## NaInSe2 in C2
DFT-r2SCAN results
mean distance from the Se site to its 2 nearest neighbours: 2.612 Å